{"formula": "ScInAlN3", "sg": "P3m1", "case": "+0.5% biaxial strain in the (0001) plane", "xc": "DFT-PBEsol", "a-axis lattice constant [angstrom]": 3.138, "c-axis lattice parameter [angstrom]": 7.594, "density [g/cm^3]": 5.868, "average nearest-neighbour interatomic distance [angstrom]": 2.177, "minimum distance from N to its nearest neighbors [angstrom]": 2.114, "longest N–neighbour distance in the first coordination sphere [angstrom]": 2.314}
{"formula": "Mg2Pb3Se5", "sg": "I4/mmm, no. 139", "case": "+1.6% uniaxial deformation along [100], cell otherwise fixed", "xc": "HSE03", "calculated direct band gap [eV]": 1.070}
{"formula": "YMnGa", "sg": "P4/nmm, no. 129", "xc": "PET-OMat-S (machine-learned potential)", "formation energy from the elements [eV/atom]": -0.33}
{"formula": "YGaN2", "sg": "P4/mmm, no. 123", "xc": "DFT-PBEsol", "remark": "doubtful", "density of states within about 0.2 eV of the Fermi energy [states/eV per atom]": 0.136}